[revPBE+D3(BJ)] rhombohedral CdCl2 (cadmium(II) chloride) (R-3m), (0001) biaxial strain, ε_∥ = +3%, ε_⊥ = 0 (remark: doubtful): hole mass (harmonic mean over directions) = 1.431 m_e
[SevenNet-0 (machine-learned potential)] pyrite titania: longitudinal speed of sound in a polycrystal = 8.945 km/s, transverse speed of sound in a polycrystal = 4.661 km/s, elastic Debye temperature = 728.5 K [experiment: TiO2 (phase not stated): Debye temperature 760 K (calorimetric, low-temperature limit); TiO2 (rutile, P42/mnm): longitudinal speed of sound 9400 m/s, or 9.4 km/s (average value), transverse speed of sound 5.14 km/s (polycrystal)]
[rev-vdW-DF2] hexagonal niobium molybdenum selenide (NbMo3Se8) (P-6m2): formation energy = -0.72 eV/atom
[GGA-PBEsol] Heusler Ni2VSn (Fm-3m): density = 8.997 g/cm³, mean distance to the nearest neighbour = 2.582 Å, lattice constant a = 5.962 Å, mean distance from the V site to its 8 nearest neighbours = 2.582 Å [experiment: a = 6.04 Å (L2_1)]
[MACE-MPA-0 (machine-learned potential)] Mo1 S1 Se1, two-dimensional (2D) nanosheet: lowest optical phonon at the zone centre (negative if imaginary) = 103.1 cm⁻¹
[LDA] tetragonal Pt2Cu3 intermetallic (I4/mmm): density of states within about 0.2 eV of the Fermi level = 0.641 states/eV per atom
[r²SCAN] FeB-type TiSi (Pnma), -1% uniaxial strain along [010]: density of states within about 0.2 eV of the Fermi level = 0.287 states/eV per atom, energy relative to the unstrained cell = 1.115 meV/atom, uniaxial stress, positive in tension = -2.282 GPa
[GGA-PBEsol] Fe2AlO4 spinel (Fd-3m): density of states within about 0.4 eV of the Fermi level = 0.430 states/eV per atom, largest spin moment on one atom = 3.781 μB
[PET-MAD-S 1.6 (machine-learned potential)] NaLiCl2 (P4/mmm): elastic constant C44 = 16.66 GPa, Poisson's ratio (Hill average) = 0.247, longitudinal speed of sound in a polycrystal = 5.151 km/s, transverse speed of sound in a polycrystal = 2.985 km/s, elastic Debye temperature = 365.7 K
[GGA-PBE] monoclinic ordered Sn1.5GeSi0.5N4 (Pm), uniaxial [100] strain of +0.75%: energy relative to the unstrained cell = 0.285 meV/atom, uniaxial stress, positive in tension = 0.977 GPa
[GW (G₀W₀@PBE)] CaMgAsI (Pmm2), +2% biaxial strain in the (001) plane: calculated smallest direct gap = 2.318 eV
[LDA] trigonal ordered AlTe0.25Se0.25S0.5 (P3m1): hole mass (harmonic mean over directions) = 0.298 m_e
[SCAN] hexagonal strontium iron nitride (Sr3FeN3) (P6_3/m), constrained to the Ba3FeN3 lattice: magnetic moment = 0.00 μB/atom
[GGA-PBE] trigonal C1 O8 Si3 (P3m1): density = 2.017 g/cm³, mean distance to the nearest neighbour = 1.507 Å, lattice constant a = 5.067 Å, lattice constant c = 8.303 Å, mean distance from the C site to its 4 nearest neighbours = 1.400 Å
[SevenNet-l3i5 (machine-learned potential)] orthorhombic strontium lanthanum tantalum oxide (Sr2LaTaO6) (Pmm2): volume = 17.9 Å³/atom
[TPSS] trigonal Ba1 Mg1 O8 P2 Rb2 (P-3m1) (remark: doubtful: it includes the strain energy of another functional's geometry): formation energy = -2.53 eV/atom
[PET-OMat-S (machine-learned potential)] orthorhombic tantalum tungsten nitride (TaWN2) (Pmm2): volume = 10.7 Å³/atom
[PBE+U] Gd2Pd2Cd (P4/mbm): magnetic moment = 2.99 μB/atom
[GGA-PBEsol] tetragonal Ba1 Cl1 N1 Na2 (P4/mmm): formation energy = -0.73 eV/atom
[LDA] cubic C1 Si7 (P-43m): volume = 16.7 Å³/atom
[SevenNet-0 (machine-learned potential)] tetragonal Pd2Ni3 intermetallic (I4/mmm) (remark: doubtful: it relaxed to a cell whose proportions differ from the given one's by over 8%): formation energy = 0.04 eV/atom
[PBE0@PBE] monoclinic Ge1 N4 Si2 (P2_1/m), +2.4% axial strain along [001] at fixed cross-section: calculated smallest direct gap = 5.497 eV
[GFN1-xTB (tight binding)] tetragonal C1 Ge1 Si2 (P-4m2), +2% axial strain along [110] at fixed cross-section: energy relative to the unstrained cell = 3.889 meV/atom, uniaxial stress, positive in tension = 3.867 GPa
[PET-MAD-S 1.6 (machine-learned potential)] tetragonal copper thallium telluride (Cu2TlTe2) (I4/mmm), biaxial ε_∥ = +0.5%, (001) plane: energy relative to the unstrained cell = 0.178 meV/atom, mean in-plane stress, positive in tension = 0.228 GPa